DFT results

| formula | space group | method | remark | result |
|---|---|---|---|---|
| TaNb6Ag | Pm-3, no. 200 | r2SCAN | doubtful | phonon-limited resistivity at 300 K 189 μΩ cm |
| ScHfC2 | P63/mmc | PBEsol | without LO-TO splitting | highest zone-center phonon 586 cm⁻¹ |
| SrTbZn2Ga2 | P-3m1 | PBEsol | - | elastic constant C13 28.09 GPa; elastic constant C33 76.34 GPa; elastic constant C44 29.59 GPa; largest spin moment on one atom 5.893 μB; Poisson's ratio (Hill average) 0.207; longitudinal speed of sound in a polycrystal 4.064 km/s |
| SnHgTeSe | Cm | HSE06 | - | volume 33 Å³ per atom |
| TaRh5 | Cmmm, no. 65 | r2SCAN+rVV10 | - | volume 14 Å³ per atom |
| half-Heusler TiIrSb | - | AK13 | - | hole mass (harmonic mean over directions) 0.566 m_e |
| SrCa2Sb2 | P-3m1, no. 164 | LDA | doubtful: it includes the strain energy of another functional's geometry | formation energy -1.1 eV per atom |
| Pb4Sn2SeTe5 | P3m1 | PBEsol | - | formation energy -0.4 eV per atom |